Task: estimate the LDA on rescaled PBEsol geometries result for the step along [010] on the (100) surface of Pt in Fm-3m (unreconstructed, one layer high) (remark: the same calculation in r2SCAN+rVV10 missed its lab check; not converged with the slab's thickness or the k-mesh; sensitive to numerical error, as the lowest step costs so little).
Answer: edge energy per length divided by that of the step parallel to [011] 3.92

Q: What does r2SCAN+rVV10 on rescaled PBEsol geometries give for the surface step with line direction [1-12] on the (110) plane of Rh in Fm-3m, No. 225 (unreconstructed, one layer high) (remark: this method missed its lab check; not converged with the slab's thickness or the k-mesh; run without spin, though a magnetic state lies lower; sensitive to numerical error, as the lowest step costs so little)?
A: The edge energy per length divided by that of the step parallel to [1-10] is 12.15.